[rSCAN] rhombohedral CrScSr3O6 (space group R-3c, no. 167), Ba-for-Sr substitution, dopant: Ba, 16.7% (remark: not the ground state): net μ_spin per cell = 6 μ_B, highest spin moment of any atom = 2.774 μ_B
[DFT-LDA] rhombohedral InTl2YBr6 (space group R3, no. 146), Pb-for-In substitution, 1 of 4 replaced: net μ_spin per cell = 1 μ_B, highest spin moment of any atom = 0.587 μ_B
[r²SCAN] hexagonal Ta2Ba4O9 (space group P63/m, no. 176), Hf-for-Ba substitution (site 2 of 3), 1 of 8 replaced (remark: doubtful: the moment doesn't fit the electron count, so bands are partly filled on this k-mesh): net μ_spin per cell = 0.500 μ_B, highest spin moment of any atom = 0.112 μ_B
[r²SCAN+rVV10] tetragonal In3Au12Cr (space group P4/mmm, no. 123), neutral vacant In site (site 1 of 2), 32-site supercell (remark: doubtful): net μ_spin per cell = 8.601 μ_B
[HSE] chalcopyrite AgAlS2 (space group I-42d), Lu substituting for Ag, 1 in 8 (remark: doubtful): net μ_spin per cell = 1.5 μ_B, highest spin moment of any atom = 0.337 μ_B
[GGA-PBEsol] RbSO2H (space group C2/m), N substituting for O (site 2 of 3), 1 in 16: net μ_spin per cell = 1 μ_B, highest spin moment of any atom = 0.390 μ_B
[HSE] tetragonal Zn6MgO7 (space group I-4m2, no. 119), Fe-for-Zn substitution (site 3 of 3), dopant: Fe, 8.33%: net μ_spin per cell = 4 μ_B, highest spin moment of any atom = 3.424 μ_B
[GGA-PBEsol] juangodoyite CuNa2C2O6 (space group P21/c, no. 14), Mn-for-Na substitution, 1 of 8 replaced: net μ_spin per cell = 8 μ_B, highest spin moment of any atom = 4.302 μ_B